DFT results

a single W adatom at an A step (with a square microfacet) of Rh(111)
functional: r2SCAN+rVV10
remark: this method missed its lab check on barriers; the adatom is metastable, as it's lower once it enters or rearranges the surface; the slab's magnetism may be an artefact
activation energy for adatom hopping on the upper terrace: 0.433 eV
step-edge diffusion barrier (hopping along the step's foot): 0.899 eV
energy barrier for an adatom at the upper step edge to hop down to the lower terrace: 1.317 eV
Ehrlich–Schwoebel barrier for hopping (step-descent saddle energy minus terrace saddle energy): 1.039 eV
activation energy for step descent via the exchange mechanism, starting at the upper edge: 0.196 eV
ES barrier for descent by exchange, E$_{saddle}$(step) − E$_{saddle}$(terrace): -0.082 eV